DFT results

| compound | case | theory | remark | O K-edge absorption onset shift relative to the same atom without the defect [eV] | O K-edge XAS centroid shift vs. the same atom in the defect-free structure [eV] |
|---|---|---|---|---|---|
| amorphous-phase InGaZnO4 | O atom (of a hydroxyl; neighbours Zn at 1.99 Å (which has 4 O), Zn at 2.04 Å (6 O), In at 2.15 Å (6 O); H at 1.007 Å; 1.01 Å from the defect) at interstitial H (charge +1; as a hydroxyl; nearest metals Zn at 2.3 Å, Zn at 2.3 Å, Zn at 2.6 Å, Zn at 2.6 Å and In at 2.8 Å) | r2SCAN with half a core hole | such values missed their lab check; a learned potential made the glass | 1.97 | 1.89 |